| Formula | Space group | Theory | ω_TO(Γ) [1/cm] | observed |
|---|---|---|---|---|
| rock-salt MgS | Fm-3m | BEEF-vdW | 218 | zone-centre TO phonon 237 cm⁻¹ (NaCl type) |
| rock-salt NbC | - | SCAN | 520 | zone-centre TO phonon 17 THz (zone-centre optical mode, TO and LO not distinguished) |